| Crystal | Case | Functional | Remark | Result |
|---|---|---|---|---|
| the reactant complex of the gas-phase ligand exchange ScCp2Cl + Al(CH3)3 → Sc(CH3)CpCl + Al(CH3)2Cp | singlet | ωB97X-D3(BJ) | - | Al-C distance (bond that the reaction forms) 3.73 Å; Al-C Mayer bond order (bond that the reaction forms) 0.00 |
| an SnS-type monolayer of PbGeTe2 (Ge and Te above, Pb and Te below) | relaxed from a polar start | DFT (LDA) | not checked against measurements | effective charge of a metal atom over its polar displacement 5.9 e |